BEEF-vdW gives YbCo2Ge2 (I4/mmm, #139) a density of electronic states g(E) within roughly 0.4 eV on either side of the Fermi level of 0.567 states/eV per atom. GGA-PBEsol predicts that Ru5Co (P4/mmm, #123) has a density of electronic states g(E) within roughly 0.4 eV on either side of the Fermi level of 1.181 states/eV per atom and a frequency of the highest optical mode at Γ in the computed cell of 250.2 1/cm. optB88-vdW predicts that VMoN2 (P312, #149) has a density of electronic states g(E) within roughly 0.4 eV on either side of the Fermi level of 0.492 states/eV per atom. GGA-PBEsol predicts that CaTaO3 (P4/mbm, #127) has a density of electronic states g(E) within roughly 0.4 eV on either side of the Fermi level of 0.254 states/eV per atom, a G_Hill of 78.89 GPa, a Young's modulus (Voigt–Reuss–Hill average) of 206.8 GPa, a C11 of 240.5 GPa, a C12 of 140.0 GPa and a C13 of 113.9 GPa. MS-B86bl gives Co3NiSi8 (Pm-3m) (+4.5% biaxial strain in the (110) plane) a density of electronic states g(E) within roughly 0.4 eV on either side of the Fermi level of 0.298 states/eV per atom, an elastic strain energy of 39.72 meV/atom and an average in-plane stress (tensile positive) of 9.928 GPa. r²SCAN gives Sc3CoCu2 (P2/m, #10) a density of electronic states g(E) within roughly 0.4 eV on either side of the Fermi level of 0.650 states/eV per atom, a near-E_F spin polarization of -2.03 % and a largest atomic spin magnetic moment of 1.225 μ_B. AM05 predicts that Ta3W2Mo (Cmmm, #65) has a density of electronic states g(E) within roughly 0.4 eV on either side of the Fermi level of 0.649 states/eV per atom and an enthalpy of mixing ΔH_mix from the Cmmm end members W5Mo and Ta5Mo of -107.1 meV/atom. optB86b-vdW gives CdFeSn (P4/nmm, #129) a density of electronic states g(E) within roughly 0.4 eV on either side of the Fermi level of 0.969 states/eV per atom and a largest atomic spin magnetic moment of 2.227 μ_B. r²SCAN predicts that SnGe8C3 (Pmm2, #25) has a density of electronic states g(E) within roughly 0.4 eV on either side of the Fermi level of 0.164 states/eV per atom. r2SCAN+D3(BJ)-ATM+SOC gives Mo3SnS6Se2 (P3m1, #156) a density of electronic states g(E) within roughly 0.4 eV on either side of the Fermi level of 0.059 states/eV per atom. r²SCAN predicts that Mg2Au2AlGa (P-4m2, #115) has a density of electronic states g(E) within roughly 0.4 eV on either side of the Fermi level of 0.367 states/eV per atom, a frequency of the highest optical mode at Γ in the computed cell of 288.1 1/cm and an enthalpy of mixing ΔH_mix from the F-43m end members MgAuGa and MgAuAl of -1.920 meV/atom. HISS gives NbSn3S8 (P-3m1, #164) (pressurized to 0.5 GPa) a density of electronic states g(E) within roughly 0.4 eV on either side of the Fermi level of 0.249 states/eV per atom. r²SCAN gives Zr3AlC2 MAX phase a density of electronic states g(E) within roughly 0.4 eV on either side of the Fermi level of 0.266 states/eV per atom. GGA-PBEsol gives FeAsO4 (I41md) a density of electronic states g(E) within roughly 0.4 eV on either side of the Fermi level of 0.253 states/eV per atom, a near-E_F spin polarization of -68.80 %, a G_Hill of 129.3 GPa, a Young's modulus (Voigt–Reuss–Hill average) of 328.4 GPa, a C11 of 504.2 GPa and a C12 of 12.24 GPa. LAK predicts that cobalt digermanide (CoGe2) (Fm-3m, #225) has a density of electronic states g(E) within roughly 0.4 eV on either side of the Fermi level of 0.537 states/eV per atom. HSE gives TaW2N3 (R32) a density of electronic states g(E) within roughly 0.4 eV on either side of the Fermi level of 0.379 states/eV per atom. optB88-vdW predicts that HfZr2BC (C2/c, #15) has a density of electronic states g(E) within roughly 0.4 eV on either side of the Fermi level of 0.538 states/eV per atom and an enthalpy of mixing ΔH_mix from the Immm end members HfZr2C2 and HfZr2B2 of -3.675 meV/atom. vdW-DF2 gives TaMo2 (P4/mmm, #123) a density of electronic states g(E) within roughly 0.4 eV on either side of the Fermi level of 0.563 states/eV per atom. optB86b-vdW gives HfZrSn2Se4Te4 (C2/m, #12) a density of electronic states g(E) within roughly 0.4 eV on either side of the Fermi level of 0.216 states/eV per atom. r²SCAN gives Ta5TiN6 (Imm2, #44) a density of electronic states g(E) within roughly 0.4 eV on either side of the Fermi level of 0.126 states/eV per atom. GGA-PBEsol predicts that Ba2Co3IrCu2 (Pm, #6) has a density of electronic states g(E) within roughly 0.4 eV on either side of the Fermi level of 0.727 states/eV per atom, a near-E_F spin polarization of -26.84 %, a G_Hill of 33.04 GPa, a Young's modulus (Voigt–Reuss–Hill average) of 86.94 GPa, a frequency of the highest optical mode at Γ in the computed cell of 290.8 1/cm and a largest atomic spin magnetic moment of 1.303 μ_B. LDA gives ZrScRh10 (C2/m) a density of electronic states g(E) within roughly 0.4 eV on either side of the Fermi level of 1.161 states/eV per atom. LDA predicts that NiAu3In8 (Pm-3m, #221) has a density of electronic states g(E) within roughly 0.4 eV on either side of the Fermi level of 0.352 states/eV per atom and a frequency of the highest optical mode at Γ in the computed cell of 191.6 1/cm. SOGGA gives Ca6MgCd3In2 (I4mm, #107) (lattice parameters set to Ca6MgCd3Al2 values) a density of electronic states g(E) within roughly 0.4 eV on either side of the Fermi level of 0.576 states/eV per atom.